## monoclinic LaTl2NaF6 [No. 15]
r2SCAN+rVV10 results
ρ_calc: 6.44 g/cc
cohesive energy per atom: 4.62 eV per atom

## tetragonal potassium cobalt trifluoride [No. 123]
GGA-PBE results
ρ_calc: 3.71 g/cc
decomposition energy (negative if stable): 23 meV per atom
cohesive energy per atom: 4.05 eV per atom
experiment: KCoF3 (cubic perovskite, Pm-3m): density = 3.821 g/cm³ (298 K, X-ray density)

## PtCrO4 [I41md]
r²SCAN results
ρ_calc: 8.46 g/cc
decomposition energy (negative if stable): -4 meV per atom
cohesive energy per atom: 4.83 eV per atom
density of states at the Fermi level: 0.31 per eV per atom

## trigonal CrMn3O8 [No. 164]
r2SCAN+rVV10 results
ρ_calc: 5.17 g/cc
decomposition energy (negative if stable): 79 meV per atom
cohesive energy per atom: 5.12 eV per atom

## U4CrSi3 [I4/mcm], no spin
r²SCAN results
ρ_calc: 12.53 g/cc
cohesive energy per atom: 5.15 eV per atom
density of states at the Fermi level: 1.881 per eV per atom

## hexagonal K4Te2CO3 [No. 187]
r²SCAN results
ρ_calc: 2.86 g/cc
decomposition energy (negative if stable): 18 meV per atom
cohesive energy per atom: 3.95 eV per atom

## trigonal ReRb2F6 [No. 164]
r²SCAN results
ρ_calc: 5.27 g/cc
decomposition energy (negative if stable): -74 meV per atom
cohesive energy per atom: 4.37 eV per atom

## cubic CuK2SbCl6 [No. 225]
r2SCAN+rVV10 results
ρ_calc: 3.01 g/cc
decomposition energy (negative if stable): 56 meV per atom
cohesive energy per atom: 3.12 eV per atom

## Sr2GaSbO6 [P21/m]
r²SCAN results
ρ_calc: 6.24 g/cc
decomposition energy (negative if stable): 30 meV per atom
cohesive energy per atom: 5.04 eV per atom
experiment: Sr2GaSbO6 (tetragonal, I4/m): density = 6.22 g/cm³

## tetragonal Be2MgCs2Se4 [No. 132]
r2SCAN+rVV10 results
ρ_calc: 4.48 g/cc
cohesive energy per atom: 3.60 eV per atom

## BeB12C2 [R-3m]
r²SCAN results
ρ_calc: 2.43 g/cc
cohesive energy per atom: 6.27 eV per atom
density of states at the Fermi level: 0.20 per eV per atom

## orthorhombic uranium tetraaluminide [No. 74]
GGA-PBE results
ρ_calc: 6.11 g/cc
decomposition energy (negative if stable): 4 meV per atom
cohesive energy per atom: 4.12 eV per atom
density of states at the Fermi level: 1.45 per eV per atom
experiment: density = 6 g/cm³ (293 K)

## Ba2CoSbO6 [R-3m]
r²SCAN results
ρ_calc: 6.64 g/cc
cohesive energy per atom: 5.06 eV per atom
density of states at the Fermi level: 0.172 per eV per atom

## tetragonal CrSrSiS4 [No. 82]
r2SCAN+rVV10 results
ρ_calc: 3.13 g/cc
decomposition energy (negative if stable): 52 meV per atom
cohesive energy per atom: 4.59 eV per atom

## (C3N3Cl3)(Cl2)2 [Cm]
r2SCAN+D4 results
ρ_calc: 2.06 g/cc
decomposition energy (negative if stable): 123 meV per atom

## NaFe2P2 [I4/mmm]
r²SCAN results
ρ_calc: 4.53 g/cc
decomposition energy (negative if stable): 59 meV per atom
cohesive energy per atom: 3.85 eV per atom
density of states at the Fermi level: 0.55 per eV per atom

## rhombohedral PtCa4O6 [No. 167]
r²SCAN results
ρ_calc: 5.34 g/cc
decomposition energy (negative if stable): 5 meV per atom
cohesive energy per atom: 5.40 eV per atom

## cubic lithium hexaboride [No. 225]
GGA-PBE results
ρ_calc: 2.17 g/cc
cohesive energy per atom: 5.54 eV per atom

## monoclinic Pt3Np2Si4 [No. 14]
r²SCAN results
ρ_calc: 12.14 g/cc
decomposition energy (negative if stable): 233 meV per atom
cohesive energy per atom: 5.71 eV per atom
density of states at the Fermi level: 0.40 per eV per atom

## FeBe4Si [F-43m]
r²SCAN results
ρ_calc: 4.06 g/cc
decomposition energy (negative if stable): -33 meV per atom
cohesive energy per atom: 4.25 eV per atom

## orthorhombic hydrated lime [No. 31]
r2SCAN+rVV10 results
ρ_calc: 2.42 g/cc
cohesive energy per atom: 4.54 eV per atom
experiment: Ca(OH)2 (P-3m1): cohesive energy = 2097.9 kJ/mol (298.15 K, enthalpy of atomisation at 298 K); Ca(OH)2 (portlandite, P-3m1): density = 2.23 g/cm³

## orthorhombic ZnSr [No. 63]
r²SCAN results
ρ_calc: 4.06 g/cc
decomposition energy (negative if stable): -10 meV per atom
cohesive energy per atom: 1.83 eV per atom
density of states at the Fermi level: 0.81 per eV per atom

## tetragonal GaPt2Mg [No. 123]
r²SCAN results
ρ_calc: 13.46 g/cc
decomposition energy (negative if stable): 5 meV per atom
cohesive energy per atom: 4.79 eV per atom
density of states at the Fermi level: 0.20 per eV per atom

## B2O3 [I213]
GGA-PBE results
ρ_calc: 1.40 g/cc
cohesive energy per atom: 6.74 eV per atom
experiment: B2O3 (amorphous): density = 1.83 g/cm³; B2O3 (phase not stated): cohesive energy = 748.81 kcal/mol (single crystal, 0 K)

## LiNiO2 [P2/c]
r²SCAN results
ρ_calc: 4.87 g/cc
decomposition energy (negative if stable): 6 meV per atom
cohesive energy per atom: 4.53 eV per atom
experiment: LiNiO2 (layered, R-3m): density = 4.8 g/cm³ (theoretical (crystallographic) density)

## C3H2N2Cl4 [Cm]
r2SCAN+D4 results
ρ_calc: 1.77 g/cc
decomposition energy (negative if stable): 201 meV per atom

## RbLu2F7 [Cmmm]
GGA-PBE results
ρ_calc: 5.53 g/cc
decomposition energy (negative if stable): -16 meV per atom
cohesive energy per atom: 5.54 eV per atom

## trigonal MnZnS2 [No. 156]
r²SCAN results
ρ_calc: 3.75 g/cc
decomposition energy (negative if stable): 7 meV per atom
cohesive energy per atom: 3.70 eV per atom

## ReMn3H2 [P-3m1], no spin
GGA-PBE results
ρ_calc: 11.51 g/cc
cohesive energy per atom: 4.02 eV per atom
density of states at the Fermi level: 0.76 per eV per atom

## Co2TcO4 [Imma]
r2SCAN+U results
ρ_calc: 5.94 g/cc
decomposition energy (negative if stable): -21 meV per atom

## hexagonal LuRbS2 [No. 194]
r2SCAN+rVV10 results
ρ_calc: 5.25 g/cc
decomposition energy (negative if stable): -209 meV per atom
cohesive energy per atom: 5.02 eV per atom

## orthorhombic MoCsTeO6 [No. 74]
GGA-PBE results
ρ_calc: 5.16 g/cc
decomposition energy (negative if stable): 81 meV per atom
cohesive energy per atom: 4.71 eV per atom
density of states at the Fermi level: 0.12 per eV per atom